First-principles data

6-cation-layer free-standing (0001) slab of hexagonal wurtzite GaN (P63mc), 2×2 lateral cell of 35 Å², positive face decorated with NH2⁻ and negative face with H⁺, 1 per face per cell
functional: PBEsol on r²SCAN+rVV10 geometries
remark: not checked against measurements; unsure, as the film's gap is nearly or fully closed in r2SCAN+rVV10; without spin, though a triplet is lower in r2SCAN+rVV10; includes the effect of the field from its faces' net charge; it may have no barrier to the lower form; only metastable
surface excess energy per unit area relative to the parent crystal and gaseous NH3 at 0 K, averaged over both sides: 2.037 J/m2
excess energy over bulk wurtzite (space group P63mc) and isolated NH3 at 0 K: 372.2 meV per cation
reaction energy ΔE per +/− charge pair deposited on the surfaces of the adsorbate-free slab, with NH3 as reactant (negative if downhill): -4.595 eV

freestanding (001)-oriented antipolar Pbca HfO2 thin film with a thickness of 2 cation layers, bare slab, Miller indices for a 10.0 × 5.2 × 5.0 Å cell
functional: one-shot HSE06 on r²SCAN+rVV10 orbitals and geometries
remark: not checked against measurements; the film left that phase as it relaxed, and what it became depends on the search
slab energy in excess of the bulk crystal divided by the total area of both surfaces: 1.111 J/m2
excess energy over the monoclinic bulk crystal (space group P21/c): 959.0 meV per cation